PET-OMat-S (machine-learned potential) gives a (11-20)-oriented surface of BaCa2Sb2 (P-3m1) (film thickness 10.2 Å) a surface energy per unit area of 0.53 J m-2.